optB88-vdW//rev-vdW-DF2 run on the reaction Pt(CH2CHCH2)2* → Pt(CH2CHCH2)* + CH2CHCH2* on Si-terminated PtSi(011) (axes b < a < c) precovered with 3.8 CH2CHCH2 per nm², 1.58 nm² cell (remark: the same calculation in rev-vdW-DF2 missed its lab check on clean surfaces' barriers; the layer rearranges into a higher form than its reference, and a lower one may exist; any barrier to entering the layer is left out; no saddle, and the path may rise further) finished: maximum energy along the proposed reaction path, relative to the gas-phase reactant = -2.45 eV